Simulation summary

[DFT-r2SCAN] LaPdP (space group P63/mmc, hexagonal): plasma frequency = 1.46 eV, Fermi-surface rms average of vF = 3.14 ×10⁵ m/s, figure of merit ρ0λ = 90.1 ×10⁻¹⁶ Ω m², smallest principal plasma frequency = 0.99 eV, ωp,max = 1.65 eV, resistivity × MFP along the best axis = 81.7 ×10⁻¹⁶ Ω m²
[r2SCAN+U] Sr2BiNiO6 (space group P21/c, monoclinic): EFG tensor eigenvalue Vzz for Sr = -4.42 ×10²¹ V/m², Sr quadrupolar asymmetry parameter ηQ = 0.58, magnitude of the Sr quadrupole coupling constant = 32.6 MHz, highest pure quadrupole resonance frequency of strontium = 5.29 MHz, EFG tensor eigenvalue Vzz for Bi = -21.9 ×10²¹ V/m², Bi quadrupolar asymmetry parameter ηQ = 0.10
[DFT-r2SCAN] Al4GeO8 (space group C2/m, monoclinic): C11 = 244 GPa, C12 = 134 GPa, C13 = 129 GPa, C22 = 446 GPa, C23 = 102 GPa, C33 = 387 GPa
[DFT-r2SCAN] Co3Cu2Al8 (space group Cmmm, orthorhombic): orbital-resolved DOS at EF for Co 3d (eV⁻¹ per Co atom) = 0.54, orbital-resolved DOS at EF for Cu 3d (eV⁻¹ per Cu atom) = 0.068, orbital-resolved DOS at EF for Al 3p (eV⁻¹ per Al atom) = 0.22
[DFT-r2SCAN] Ca3GaGe3 (space group Imm2, orthorhombic): Ge 4p orbital occupancy per atom = 3.5, normalized first moment of the occupied Ge 4p projected density of states about EF = -2.85 eV
[DFT-r2SCAN] La3CuZn3 (space group Imm2, orthorhombic): ε2 at 3 eV excluding the intraband (Drude) term = 6.8, ε2 at 5 eV excluding the intraband (Drude) term = 7.0
[DFT-r2SCAN] V2CrNi (space group P4/mmm, tetragonal): Bader partial charge averaged over V sites = 0.72 e, Bader partial charge averaged over Cr sites = -0.29 e, Bader partial charge averaged over Ni sites = -1.16 e
[DFT-r2SCAN] Mg2ZnGa3 (space group Fmmm, orthorhombic): reflectivity (450 nm) = 84 %, reflectivity (550 nm) = 82 %, reflectivity (633 nm) = 81 %, reflectivity (650 nm) = 80 %
[DFT-r2SCAN] fluorite-type PtGa2: orbital-resolved DOS at EF for Pt 5d (eV⁻¹ per Pt atom) = 0.22, orbital-resolved DOS at EF for Ga 4s (eV⁻¹ per Ga atom) = 0.065, orbital-resolved DOS at EF for Ga 4p (eV⁻¹ per Ga atom) = 0.32
[r2SCAN+rVV10] SrGaAs (space group Pnma): lightness (L*) = 70, CIELAB a* = 1, color parameter b* = -3, CIELAB chroma C* = 4
[DFT-r2SCAN] RbNpGeO5 (space group C2/c, monoclinic): distance between the nearest germanium and oxygen atoms = 1.77 Å, distance between the nearest neptunium and oxygen atoms = 2.07 Å, distance between the nearest rubidium and oxygen atoms = 2.71 Å
[DFT-HSE06] CrFe2As6 (space group P2/m, monoclinic): calculated band gap = 0.0 eV
[r2SCAN+rVV10] Y5SnBi4 (space group I4/m, tetragonal): ε2 at 0.5 eV excluding the intraband (Drude) term = 25, ε2 at 0.75 eV excluding the intraband (Drude) term = 22, ε2 at 1 eV excluding the intraband (Drude) term = 17, ε2 at 1.25 eV excluding the intraband (Drude) term = 14, ε2 at 1.5 eV excluding the intraband (Drude) term = 11, ε2 at 2 eV excluding the intraband (Drude) term = 9.1
[DFT-r2SCAN] Na4AuPu3S8 (space group C2/m, monoclinic): cell volume per atom = 23 A^3/atom
[DFT-r2SCAN] Sr2RhPdZn (space group Imm2, orthorhombic) (remark: metallic, and in good metals electrons carry most of the heat): Pugh's ductility index (B/G) = 2.22, longitudinal speed of sound = 3.85 km s⁻¹, transverse speed of sound = 2.04 km s⁻¹, mean acoustic wave velocity = 2.28 km s⁻¹, T_Debye = 238 K, minimum lattice contribution to the thermal conductivity = 0.54 W m⁻¹ K⁻¹
[DFT-r2SCAN] CdTa(BF4)F6 (space group P21/c, monoclinic): EFG tensor eigenvalue Vzz for Cd = 3.04 ×10²¹ V/m², Cd quadrupolar asymmetry parameter ηQ = 0.91, EFG tensor eigenvalue Vzz for Ta = 9.41 ×10²¹ V/m², Ta quadrupolar asymmetry parameter ηQ = 0.76, magnitude of the Ta quadrupole coupling constant = 722 MHz, highest pure quadrupole resonance frequency of tantalum = 145 MHz
[DFT-r2SCAN] Ti6AuGa5 (space group Immm, orthorhombic): N(EF) including spin-orbit coupling = 0.46 per eV per atom
[DFT-r2SCAN] CaGe (space group Cmcm, orthorhombic): reflectivity (450 nm) = 48 %, reflectivity (550 nm) = 43 %, reflectivity (633 nm) = 40 %, reflectivity (650 nm) = 39 %
[DFT-HSE06] BaAlV2O8 (space group P-3m1, trigonal): calculated band gap = 0.0 eV
[r2SCAN+rVV10] K2NaSb (space group P63/mmc, hexagonal): Bader partial charge averaged over K sites = 0.71 e, Bader partial charge averaged over Na sites = 0.75 e, Bader partial charge averaged over Sb sites = -2.17 e
[r2SCAN+rVV10 shifted to the HSE06 gap] K2SnSbH (space group P21/m): static refractive index n(0) = 2.63, electronic dielectric constant = 6.92, refractive index n (λ = 589 nm) = 3.26, optical birefringence (λ → ∞) = 0.697, birefringence at a wavelength of 589 nm = 1.496, direct absorption onset at α = 1 μm⁻¹ = 1.16 eV
[DFT-r2SCAN] YMgSn2 (space group P4/mmm): lightness (L*) = 82, CIELAB a* = 3, color parameter b* = 0.00, CIELAB chroma C* = 3
[r2SCAN+rVV10] CuMnTe2 (space group P-4m2): Cu 3d orbital occupancy per atom = 9.7, normalized first moment of the occupied Cu 3d projected density of states about EF = -2.41 eV, Mn 3d orbital occupancy per atom = 5.4, normalized first moment of the occupied Mn 3d projected density of states about EF = -3.26 eV, Te 5s orbital occupancy per atom = 1.8, normalized first moment of the occupied Te 5s projected density of states about EF = -11.16 eV
[DFT-r2SCAN] Ca2VN3 (space group C2/c, monoclinic): C44 = 60.1 GPa, C55 = 56.5 GPa, C66 = 36.1 GPa, C15 = -10.2 GPa, C25 = -18.2 GPa, C35 = 4.2 GPa
[r2SCAN+U] Bi2MnScO6 (space group C2/c, monoclinic): C44 = 51.9 GPa, C55 = 66.2 GPa, C66 = 59.0 GPa, C15 = 7.4 GPa, C25 = -4.8 GPa, C35 = -19.8 GPa
[DFT-r2SCAN] Tm3PbC (space group Pm-3m, cubic): Tm 5d orbital occupancy per atom = 2.0, Pb 6s orbital occupancy per atom = 1.4, normalized first moment of the occupied Pb 6s projected density of states about EF = -9.48 eV, Pb 6p orbital occupancy per atom = 3.1, normalized first moment of the occupied Pb 6p projected density of states about EF = -2.81 eV, C 2p orbital occupancy per atom = 3.4
[DFT-HSE06] Ca4GeN4 (space group P-1, triclinic): calculated direct band gap = 2.58 eV, calculated energy gap including spin-orbit interaction = 2.58 eV
[r2SCAN + SOC] LuNi4Au (space group F-43m, cubic): orbital moment of Lu for a-axis magnetisation = -0.003 Bohr magnetons, orbital moment of Ni for a-axis magnetisation = 0.031 Bohr magnetons
[DFT-r2SCAN] Zr3Pd4P4 (space group Immm, orthorhombic): calculated band gap = 0.0 eV
[DFT-r2SCAN] ScHf3Cu2 (space group P4mm, tetragonal): absorption cross section per particle volume (C_abs/V) for a small sphere immersed in water, 400 to 700 nm = 14 μm²/μm³, absorption cross section per particle volume (C_abs/V) for a small sphere immersed in water, 700 to 1350 nm = 5.1 μm²/μm³
[DFT-r2SCAN] Ti3AlC (space group Cmcm, orthorhombic): lightness (L*) = 75, CIELAB a* = 0.00, color parameter b* = 3, CIELAB chroma C* = 3
[r2SCAN+U+rVV10] MnGaBrCl4 (space group C2/m, monoclinic): EFG tensor eigenvalue Vzz for Mn = -3.45 ×10²¹ V/m², Mn quadrupolar asymmetry parameter ηQ = 0.85, magnitude of the Mn quadrupole coupling constant = 27.6 MHz, highest pure quadrupole resonance frequency of manganese = 7.47 MHz, EFG tensor eigenvalue Vzz for Ga = -5.40 ×10²¹ V/m², Ga quadrupolar asymmetry parameter ηQ = 0.32